Computed values

w-AlN, As_Al, charge -1, 1 unpaired electron / DFT (PBEsol) (remark: from a small supercell, whose images affect the defect strongly) / distance from As to N (the 2 nearest N): 1.97 Å / stretching force constant between As and N (the 2 nearest N): 8.0 eV/Å² / distance from As to N (the 3rd nearest N): 2.45 Å / stretching force constant between As and N (the 3rd nearest N): 2.3 eV/Å² / distance from As to N (the 4th nearest N): 2.51 Å / stretching force constant between As and N (the 4th nearest N): 0.8 eV/Å²